First-principles data

hexagonal WC (P-6m2)
functional: MACE-MPA-0 (machine-learned potential)
B0: 496 GPa
expt.: bulk modulus = 439 GPa (hexagonal)

ZrP2O6Cl2 (P-3m1)
functional: r2SCAN+D3(BJ)
second-order elastic constant C33: 39.93 GPa
second-order elastic constant C44: 35.80 GPa
ν (Hill average): 0.206

InSe, isolated sheet
functional: DFT-r2SCAN
VBM depth below vacuum: 6.22 eV

CsRbPdC2 (P3m1)
functional: DFT-PBEsol
second-order elastic constant C33: 231.2 GPa
second-order elastic constant C44: 4.52 GPa
ν (Hill average): 0.325

InNi4 (Immm), opposite spins on successive (110) layers
functional: DFT-PBEsol
DOS within ~0.4 eV of EF: 1.563 states/eV per atom
largest atomic spin magnetic moment: 0.000 μ_B
total energy minus that of the run with ferromagnetic starting moments: 7.53 meV per Ni atom

Mg2CdHgSe4 (I-42m)
functional: DFT-r2SCAN
effective mass of electrons: 0.15 m₀

CuBiTe2 (I-42d)
functional: DFT-PBEsol
E_f: 0.02 eV atom⁻¹
expt.: CuBiTe2 (phase not stated): formation enthalpy = -61.3 kJ/mol (298 K, EMF)

CaTe2O5 (C2/c)
functional: DFT-r2SCAN
effective mass of electrons: 0.91 m₀

NiTaMo4 (Cmmm)
functional: PET-OMat-S (machine-learned potential)
V/N: 15.5 Å³/atom

W6CoMn2Ni3 (P4mm)
functional: DFT-PBEsol
V/N: 13.1 Å³/atom

C6Br6 (P21/c), (100) plane strained biaxially by -1.5%
functional: r2SCAN+D3(BJ)
hole effective mass mh* harmonically averaged over directions: 1.953 m₀
ΔE vs. the undeformed cell: 0.734 meV/atom
mean in-plane stress σ∥ (positive = tensile): -0.374 GPa

LiTiPtGa (F-43m)
functional: TPSS
strong-absorption edge at α = 10 × 10⁴ cm⁻¹: 1.554 eV
589 nm reflectivity: 66.52 %
refractive index at a wavelength of 589 nm: 4.039
absorption index k at 589 nm: 4.782
refractive index at a wavelength of 193 nm: 0.983
absorption index k at 193 nm: 2.358

Fe3Cu4 (R3)
functional: MACE-MPA-0 (machine-learned potential)
remark: without LO-TO splitting
maximum zone-center phonon frequency (no LO-TO splitting): 210 cm^-1

U2IrC2 (I4/mmm)
functional: DFT-r2SCAN
remark: doubtful
E_f: -0.50 eV atom⁻¹

MnRu2Li (Fm-3m)
functional: DFT-PBEsol
remark: not the ground state
V/N: 11.8 Å³/atom

Cs3H2F (P-3m1)
functional: DFT-HSE06
V/N: 30.8 Å³/atom

PdTe2Br6 (P-1)
functional: r2SCAN+D3(BJ)
arithmetic mean of the Voigt and Reuss shear moduli: 5.02 GPa
polycrystalline Young's modulus (Hill): 13.14 GPa
ν (Hill average): 0.308

LiAlSiGeO6 (P2)
functional: LAK
V/N: 13.9 Å³/atom

Li2CdSiTe4 (I-42m), uniaxial strain ∥ [001]: -1.5%
functional: DFT-HSE06
calculated band-gap energy: 2.09 eV

Cu12Ga3Ge (Fmm2)
functional: DFT-PBEsol
V/N: 12.1 Å³/atom

BaMoW2Se3 (P21/m)
functional: HSEsol
calculated band-gap energy: 0.00 eV

MgS (R3m)
functional: PET-OMat-S (machine-learned potential)
second-order elastic constant C44: 18.03 GPa
ν (Hill average): 0.346
longitudinal wave velocity of the polycrystalline aggregate: 6.307 km/s
shear sound speed (polycrystalline): 3.063 km/s
θD^el: 359.9 K

Sr2CaNAs (P4/mmm)
functional: PET-OMat-S (machine-learned potential)
E_f: -0.95 eV atom⁻¹

SiIBr2 (C2/m), on the lattice of GeIBr2
functional: TASK
calculated Eg^dir: 4.894 eV

FePt3Ni4 (Immm)
functional: PET-OMat-S (machine-learned potential)
arithmetic mean of the Voigt and Reuss shear moduli: 94.82 GPa
polycrystalline Young's modulus (Hill): 247.8 GPa
ν (Hill average): 0.306
longitudinal wave velocity of the polycrystalline aggregate: 4.865 km/s
shear sound speed (polycrystalline): 2.570 km/s
θD^el: 367.0 K

SnPbCd2Br4I4 (P-1), +0.75% biaxial strain in the (100) plane
functional: DFT-HSE06
effective mass of electrons: 0.36 m₀

Fe5Pt4Ni4 (I4/m), pressure: 8 GPa
functional: DFT-PBEsol
net magnetic moment μ: 1.31 Bohr magnetons per atom

WPt4 (I4/m), +2.4% biaxial strain in the (110) plane, other dimensions held
functional: DFT-PBEsol
DOS within ~0.2 eV of EF: 0.909 states/eV per atom
ΔE vs. the undeformed cell: 34.67 meV/atom
mean in-plane stress σ∥ (positive = tensile): 14.41 GPa

TiMoNiRu5 (Pmm2)
functional: DFT (LDA)
V/N: 13.1 Å³/atom

BeCdPb2As4 (I-4)
functional: DFT-r2SCAN
E_f: -0.08 eV atom⁻¹

U2CoPtSn (Pmc21)
functional: OFR2
remark: doubtful: it includes the strain energy of another functional's geometry
E_f: -0.36 eV atom⁻¹

2H-NbS2
functional: r2SCAN+D3(BJ)
V/N: 19.1 Å³/atom